First-principles data

r2SCAN with HSE06 band edges predicts that the AlSb(110)–VSi2 interface (remark: this method failed a lab check: a barrier's change between two contacts on one III–V crystal; this method failed a lab check: a barrier's change between two nitrides or other such compounds on Si or Ge) has an electron Schottky barrier of 0.760 eV and a hole Schottky barrier of 0.811 eV.
r2SCAN+rVV10 predicts that Fm-3m LaBi(100) on Fm-3m Cu(110), fit 4 has a work of interfacial separation of 1.64 J/m², a d_min (film–substrate) of 2.59 angstrom and a ΔΦ (film relative to the substrate) of -0.790 eV.